Computed values

the bimolecular gas-phase exchange MoOCl<sub>4</sub> + GeH<sub>4</sub> → MoH(O)Cl<sub>3</sub> + GeH<sub>3</sub>Cl was studied in CCSD(T)//ωB97X-D3(BJ) (remark: not checked against measurements), where its enthalpy change from reactants to products at 298 K equals -14.6 kJ mol⁻¹. Within CCSD(T)//ωB97X-D3(BJ), the gas-phase protolysis TiCp(OH)Cl2 + H2O → TiCp(OH)2Cl + HCl (remark: the same calculation in ωB97M-V missed its lab check on transition metals' reaction enthalpies) is found to have an enthalpy change from reactants to products at 298 K of 32.4 kJ mol⁻¹. Within ωB97M-V//ωB97X-D3(BJ), the formation of CoCl and SiCl<sub>4</sub> from CoCl<sub>2</sub> and SiCl<sub>3</sub> via gas-phase abstraction (remark: this method missed its lab check on transition metals' reaction enthalpies) is found to have an enthalpy change from reactants to products at 298 K of -72.9 kJ mol⁻¹, a reaction free energy ΔG at 100 °C and 1 bar of -62.0 kJ mol⁻¹, a reaction free energy ΔG at 200 °C and 1 bar of -59.6 kJ mol⁻¹, a reaction free energy ΔG at 300 °C and 1 bar of -57.3 kJ mol⁻¹ and a reaction free energy ΔG at 400 °C and 1 bar of -55.1 kJ mol⁻¹. the bimolecular gas-phase exchange SnCl<sub>4</sub> + SiF<sub>4</sub> → SnCl<sub>3</sub>F + SiClF<sub>3</sub> was studied in CCSD(T)//ωB97X-D3(BJ) (remark: not checked against measurements), where its enthalpy change from reactants to products at 298 K equals 91.4 kJ mol⁻¹. the homogeneous gas-phase protolytic reaction between TaH(CH<sub>3</sub>)<sub>3</sub>Cl and H<sub>2</sub> producing TaH<sub>2</sub>(CH<sub>3</sub>)<sub>3</sub> and HCl was studied in CCSD(T)//ωB97X-D3(BJ) (remark: the same calculation in ωB97M-V missed its lab check on transition metals' reaction enthalpies), where its enthalpy change from reactants to products at 298 K equals 171.7 kJ mol⁻¹. Within r2SCAN-D4//ωB97X-D3(BJ), the homogeneous gas-phase protolytic reaction between Ga(C<sub>2</sub>H<sub>5</sub>)<sub>3</sub> and CH<sub>3</sub>CH<sub>2</sub>OH producing Ga(CH<sub>3</sub>CH<sub>2</sub>O)(C<sub>2</sub>H<sub>5</sub>)<sub>2</sub> and C<sub>2</sub>H<sub>6</sub> is found to have an enthalpy change from reactants to products at 298 K of -100.9 kJ mol⁻¹. the gas-phase reaction EtCpRh(CO)2 + PH<sub>3</sub> → Rh(PH<sub>2</sub>)(CO)<sub>2</sub> + EtCpH (EtCpH: 1-ethylcyclopentadiene) was studied in PW6B95-D3(BJ)//ωB97X-D3(BJ) (remark: the same calculation in ωB97M-V missed its lab check on transition metals' reaction enthalpies), where its enthalpy change from reactants to products at 298 K equals 140.1 kJ mol⁻¹. Within CCSD(T)//ωB97X-D3(BJ), the formation of SiH(CH<sub>2</sub>CH<sub>3</sub>)<sub>2</sub>(N(CH<sub>3</sub>)<sub>2</sub>) and ZnH(C<sub>2</sub>H<sub>5</sub>) by gas-phase ligand metathesis of SiH<sub>2</sub>(CH<sub>2</sub>CH<sub>3</sub>)(N(CH<sub>3</sub>)<sub>2</sub>) with Zn(C<sub>2</sub>H<sub>5</sub>)<sub>2</sub> (remark: not checked against measurements) is found to have an enthalpy change from reactants to products at 298 K of -20.8 kJ mol⁻¹. the oxidative addition of HF to Rh(C<sub>2</sub>H<sub>4</sub>)<sub>2</sub>(acac) in the gas phase, giving RhH(C<sub>2</sub>H<sub>4</sub>)<sub>2</sub>(acac)F (acac: acetylacetonate) was studied in PW6B95-D3(BJ)//ωB97X-D3(BJ) (remark: the same calculation in ωB97M-V missed its lab check on transition metals' reaction enthalpies), where its enthalpy change from reactants to products at 298 K equals 68.3 kJ mol⁻¹. the protolytic elimination of HCl from W(OH)Cl₄ + H₂O to form W(OH)₂Cl₃ in the gas phase was studied in ωB97M-V//ωB97X-D3(BJ) (remark: this method missed its lab check on transition metals' reaction enthalpies; strong spin-orbit coupling is left out), where its enthalpy change from reactants to products at 298 K equals -12.5 kJ mol⁻¹, its reaction free energy ΔG at 100 °C and 1 bar equals -10.0 kJ mol⁻¹, its reaction free energy ΔG at 200 °C and 1 bar equals -9.7 kJ mol⁻¹, its reaction free energy ΔG at 300 °C and 1 bar equals -9.4 kJ mol⁻¹ and its reaction free energy ΔG at 400 °C and 1 bar equals -9.4 kJ mol⁻¹. the gas-phase reaction between MoOCl<sub>3</sub> and SiH<sub>2</sub>Cl<sub>2</sub> yielding the addition product Mo(SiH<sub>2</sub>ClO)Cl<sub>4</sub> was studied in PBE0-D3(BJ)//ωB97X-D3(BJ) (remark: not checked against measurements), where its enthalpy change from reactants to products at 298 K equals -24.8 kJ mol⁻¹. Within PBE0-D3(BJ)//ωB97X-D3(BJ), the gas-phase oxidative-addition pathway from Rh(CH<sub>2</sub>CHCH<sub>2</sub>)(CO)<sub>2</sub> + HBr to RhH(CH<sub>2</sub>CHCH<sub>2</sub>)Br(CO)<sub>2</sub> (remark: the same calculation in ωB97M-V missed its lab check on transition metals' reaction enthalpies; the path may end in a higher isomer of the product) is found to have an enthalpy change from reactants to products at 298 K of -43.8 kJ mol⁻¹. Within ωB97M-V//ωB97X-D3(BJ), the gas-phase silylation Rh(Me-amd)(CO)2 + Si2H6 → Rh(SiH3)(CO)2 + SiH3N(C(CH3)(NCH3))(CH3) (Me-amd: N,N'-dimethylacetamidinate) (remark: not checked against measurements) is found to have an enthalpy change from reactants to products at 298 K of 16.8 kJ mol⁻¹, a reaction free energy ΔG at 100 °C and 1 bar of 7.2 kJ mol⁻¹, a reaction free energy ΔG at 200 °C and 1 bar of 4.7 kJ mol⁻¹, a reaction free energy ΔG at 300 °C and 1 bar of 2.3 kJ mol⁻¹ and a reaction free energy ΔG at 400 °C and 1 bar of -0.1 kJ mol⁻¹. Within r2SCAN-D4//ωB97X-D3(BJ), the bimolecular gas-phase exchange Mo(CH<sub>3</sub>)<sub>3</sub>Cl<sub>2</sub> + Al(CH<sub>3</sub>)<sub>3</sub> → Mo(CH<sub>3</sub>)<sub>4</sub>Cl + Al(CH<sub>3</sub>)<sub>2</sub>Cl (remark: not checked against measurements) is found to have an enthalpy change from reactants to products at 298 K of -25.0 kJ mol⁻¹. the gas-phase reaction between SiCl(CH<sub>3</sub>)<sub>3</sub> and GeH<sub>2</sub> yielding the insertion product CH<sub>3</sub>Si(CH<sub>3</sub>)<sub>2</sub>GeH<sub>2</sub>Cl was studied in CCSD(T)//ωB97X-D3(BJ), where its enthalpy change from reactants to products at 298 K equals -136.7 kJ mol⁻¹. the gas-phase protolysis NiCp2 + HBr → NiCpBr + CpH was studied in PBE0-D3(BJ)//ωB97X-D3(BJ) (remark: the same calculation in ωB97M-V missed its lab check on transition metals' reaction enthalpies), where its enthalpy change from reactants to products at 298 K equals -10.2 kJ mol⁻¹. the gas-phase ligand exchange Ta(CH3)3Cl2 + SiH3N(CH3)2 → Ta(N(CH3)2)(CH3)2Cl2 + SiH3CH3 was studied in r2SCAN-D4//ωB97X-D3(BJ) (remark: not checked against measurements), where its enthalpy change from reactants to products at 298 K equals -81.8 kJ mol⁻¹. Within PBE0-D3(BJ)//ωB97X-D3(BJ), the gas-phase protolysis Co(acac)2 + H2O2 → Co(acac)(OOH) + Hacac (Hacac: acetylacetone (enol), acac: acetylacetonate) (remark: the same calculation in ωB97M-V missed its lab check on transition metals' reaction enthalpies) is found to have an enthalpy change from reactants to products at 298 K of 100.2 kJ mol⁻¹. Within r2SCAN-D4//ωB97X-D3(BJ), the bimolecular gas-phase exchange Ga(CH<sub>3</sub>)F<sub>2</sub> + Al(CH<sub>3</sub>)<sub>3</sub> → Ga(CH<sub>3</sub>)<sub>2</sub>F + Al(CH<sub>3</sub>)<sub>2</sub>F (remark: not checked against measurements) is found to have an enthalpy change from reactants to products at 298 K of -97.7 kJ mol⁻¹. the gas-phase protolysis Ru(CH3O)F4 + CH3OH → Ru(CH3O)2F3 + HF was studied in PW6B95-D3(BJ)//ωB97X-D3(BJ) (remark: the same calculation in ωB97M-V missed its lab check on transition metals' reaction enthalpies; a ground state's spin is unsure), where its enthalpy change from reactants to products at 298 K equals -24.5 kJ mol⁻¹. Within PW6B95-D3(BJ)//ωB97X-D3(BJ), the gas-phase ligand exchange RuH(O)F3 + AlH3 → RuH2(O)F2 + AlH2F (remark: not checked against measurements; a species has a lower, rearranged form) is found to have an enthalpy change from reactants to products at 298 K of -223.7 kJ mol⁻¹. the homogeneous gas-phase protolytic reaction between TaCl<sub>5</sub> and CH<sub>3</sub>SH producing Ta(CH<sub>3</sub>S)Cl<sub>4</sub> and HCl was studied in PW6B95-D3(BJ)//ωB97X-D3(BJ) (remark: the same calculation in ωB97M-V missed its lab check on transition metals' reaction enthalpies), where its enthalpy change from reactants to products at 298 K equals 17.2 kJ mol⁻¹. Within r2SCAN-D4//ωB97X-D3(BJ), the gas-phase reaction between ZrCl<sub>4</sub> and SiHCl yielding the insertion product Zr(SiHCl<sub>2</sub>)Cl<sub>3</sub> (remark: the same calculation in ωB97M-V missed its lab check on transition metals' reaction enthalpies; the bond is only partly broken in the product) is found to have an enthalpy change from reactants to products at 298 K of -105.8 kJ mol⁻¹. Within r2SCAN-D4//ωB97X-D3(BJ), the gas-phase oxidative addition MoHCp(CO)2 + H2 → MoH3Cp(CO)2 (remark: the same calculation in ωB97M-V missed its lab check on transition metals' reaction enthalpies) is found to have an enthalpy change from reactants to products at 298 K of -112.5 kJ mol⁻¹.